With r²SCAN, we obtain for BaSr$_{3}$Te$_{2}$Se$_{2}$ (R$\bar{3}$m, No. 166) an enthalpy of formation of -2.2 eV/atom.

Calculations on Cr2ZrTe4 (P21/m) with r²SCAN+rVV10 yield an enthalpy of formation of -0.7 eV/atom.

With B3LYP, we obtain for Ca$_{27}$SiC$_{26}$Se$_{9}$ (P3m1, No. 156) an enthalpy of formation of -0.8 eV/atom.

With r²SCAN+U, we obtain for Na2Ni2Mo3O12 (P212121) an enthalpy of formation of -1.9 eV/atom.

Calculations on Rb$_{5}$Ag$_{42}$ (P4/mmm, No. 123) with r²SCAN+rVV10 yield an enthalpy of formation of 0.0 eV/atom.

In the lab, AlF3 (R-3c) shows a formation enthalpy of -1504 kJ/mol (298 K). Calculations on AlF$_{3}$ (P$\bar{1}$, No. 2) with r²SCAN yield an enthalpy of formation of -3.8 eV/atom.

Calculations on SrTi$_{2}$O$_{5}$ (Cmcm, No. 63) with r²SCAN yield an enthalpy of formation of -3.3 eV/atom.

With r²SCAN, we obtain for Be$_{2}$SnSiAs$_{4}$ (I$\bar{4}$, No. 82) an enthalpy of formation of -0.3 eV/atom.

With r²SCAN+U, we obtain for Rb2CoSi3O9 (P-1) an enthalpy of formation of -2.5 eV/atom.

With r²SCAN, we obtain for PtTl (P6/mmm, No. 191) an enthalpy of formation of -0.2 eV/atom.

With r²SCAN+rVV10, we obtain for BaLa$_{11}$ (P$\bar{3}$m1, No. 164) an enthalpy of formation of 0.0 eV/atom.

With r²SCAN, we obtain for Wadsley–Roth Nb$_{9}$VO$_{25}$ an enthalpy of formation of -2.9 eV/atom.

With r²SCAN, we obtain for Ba$_{2}$NdReO$_{6}$ (C2/m, No. 12) an enthalpy of formation of -2.8 eV/atom.

With r²SCAN+rVV10, we obtain for Na$_{3}$ScBr$_{6}$ (P2$_{1}$/c, No. 14) an enthalpy of formation of -1.8 eV/atom.

Calculations on NdCoOsSi$_{2}$ (I$\bar{4}$m2, No. 119) with r²SCAN yield an enthalpy of formation of -0.7 eV/atom.

Calculations on Mn$_{2}$FeAl (Imm2, No. 44) with r²SCAN yield an enthalpy of formation of -0.2 eV/atom.